DFT results

1. reaction cyclo[C(CH(CH3)2)CHCHC(CH3)(O)CHCH]* → cymene* + O* on Ru(10-15), cymene: p-cymene: rev-vdW-DF2 (remark: this method missed its lab check) reaction barrier measured from the adsorbed reactant 0.20 eV
2. splitting of SiH3CH3* into co-products CH3* and SiH3* on the (110) face of molybdenum: r2SCAN+rVV10//rev-vdW-DF2 (remark: the same calculation in rev-vdW-DF2 missed its lab check; it probably has a faster way to split) reaction barrier measured from the adsorbed reactant 0.53 eV, apparent activation barrier, referenced to the gas-phase reactant -1.79 eV